Simulation summary

r2SCAN gives PdCeRa₂O₆ in Fm-3m a calculated least direct gap with spin-orbit coupling of 1.82 eV.